Calculated properties

compound  space group  case  functional  remark  result
monoclinic HfO2  P21/c, monoclinic  cobalt in an interstitial position, M_tot = 1 μ_B at q = -2, M_tot = 0 μ_B at q = -3  DD-r2SCAN  one charge is never the lowest (negative U); may be a broken-symmetry spin state; the host also self-traps holes; such values missed their lab check  photoluminescence linewidth at 0 K for recombination of a valence-band hole with the defect in charge state -3 0.45 eV
beta-Si3N4  P63/m  N on Si's site, net spin 1 μB at charge 0 and 0 μB at charge -1, in a metastable form at charge 0  DD-r2SCAN  such values missed their lab check  full width at half maximum of the emission band at 0 K for electron capture at charge 0 0.70 eV; photoluminescence linewidth at 0 K for recombination of a valence-band hole with the defect in charge state -1 0.66 eV
4H-SiC  -  carbon vacancy, at the k site of C, total magnetic moment 0 μ_B for q = +2 and 1 μ_B for q = +1  DD-r2SCAN  such values missed their lab check  photoluminescence linewidth at 0 K for recombination of a valence-band hole with the defect in charge state +1 0.43 eV
Si  -  scandium in an interstitial position, M_tot = 2 μ_B at q = +1, M_tot = 3 μ_B at q = 0  HISS  the spin is unsure; such values missed their lab check  full width at half maximum of the emission band at 0 K for electron capture at charge +1 0.09 eV; photoluminescence linewidth at 0 K for recombination of a valence-band hole with the defect in charge state 0 0.10 eV